Simulation summary

Compound  Symmetry  Method  Mean atomic volume [Å3/atom]
KRb2Cu3P2  R-3m  GGA-PBEsol  24.3